Simulation summary

[CCSD(T) with measured sublimation enthalpies] the reaction Pt(CH3)2(cod)(g) + 25/4 O2(g) → Pt(s) + 10 CO(g) + 13/2 H2(g) + 5/2 H2O(g), cod: 1,5-cyclooctadiene: reaction enthalpy ΔH at T = 298 K = -19.26 eV